First-principles data

1. atomic S on the Si/Ti-terminated C54-TiSi2(131) surface, axes a < b < c, 1.4 S atoms/nm², most stable site: rev-vdW-DF2 height of S above the clean surface's top atoms 1.48 Å, distance from S to the nearest Si 2.17 Å, distance from S to the nearest Ti 2.47 Å, Bader charge of S -1.12 e